Calculated properties

Crystal & Theory & Remark & VBO (PbBi$_2$Te$_4$ − HfNI) [eV] \\
\hline
1L-HfNI/1L-PbBi$_2$Te$_4$ & r2SCAN+rVV10 with HSE06 band edges & this method failed a lab check: barrier for holes & -0.318 \\